First-principles data

## AgIn3Se5 [P1, no. 1]
r²SCAN+rVV10 results
remark: without LO-TO splitting
highest phonon wavenumber at q = 0 (without LO–TO splitting): 230 cm^-1

## Sr2CoN2 [I4/mmm]
DFT-r2SCAN results
remark: without LO-TO splitting
highest phonon wavenumber at q = 0 (without LO–TO splitting): 735 cm^-1